Q: What does transition-state theory on rev-vdW-DF2//r2SCAN+rVV10 (no better than guessing on published processes) give for the initial uptake of dichlorobis(cyclopentadienyl)hafnium after the inhibitor aniline (100 Pa; a layer with a one-molecule gap in each cell wherever it stays) on adsorbate-free W(110) against non-crystalline Si3N4 with 4.3 NH2 and 4.3 NH per square nanometre (precursor at 10 Pa) (remark: this method missed its lab check on sticking probabilities; first steps on ideal surfaces, not a film's selectivity; one patch of a glass that a learned potential made; the limits are for a further step that takes 1 s or no time; the reference surface relaxed to a lower form; the slab has a lower form; this approach missed its lab check on selectivity; uptake on W(110) may be too high)?
A: The lower estimate of log10 of the relative uptake rate, W(110) vs. Si3N4, at T = 250 °C is 5.0, the lower estimate of log10 of the relative uptake rate, W(110) vs. Si3N4, at T = 350 °C is 2.1, the upper estimate of log10 of the uptake rate on W(110) relative to Si3N4 at 250 °C is 7.3 and the upper estimate of log10 of the uptake rate on W(110) relative to Si3N4 at 350 °C is 7.0.